{"compound": "Cu substituting for Ir at the Σ3 (111)[1-10] symmetric tilt grain boundary in IrAl with the CsCl structure", "system": "preferred segregation site, areal solute density 1/0.62 nm⁻²", "method": "DFT-r2SCAN", "closest Cu-Al separation at the solute atom [angstrom]": 2.44, "closest Cu-Ir separation at the solute atom [angstrom]": 2.54, "Bader charge of the Cu solute [e]": -0.76, "V_Vor(Cu solute) [Å³]": 14.1}
{"compound": "NiAl (CsCl prototype), Σ5 (310)[001] symmetric tilt GB, Cu on Al site", "system": "preferred segregation site, areal solute density 1/0.78 nm⁻²", "method": "DFT-r2SCAN", "closest Cu-Al separation at the solute atom [angstrom]": 2.40, "closest Cu-Ni separation at the solute atom [angstrom]": 2.47, "V_Vor(Cu solute) [Å³]": 12.8}
{"compound": "Cu substituting for Rh at the Σ3 (111)[1-10] symmetric tilt grain boundary in CsCl-type RhAl", "system": "most stable site, one solute atom per 0.61 nm²", "method": "DFT-r2SCAN", "closest Cu-Al separation at the solute atom [angstrom]": 2.52, "closest Cu-Rh separation at the solute atom [angstrom]": 2.60, "V_Vor(Cu solute) [Å³]": 14.7}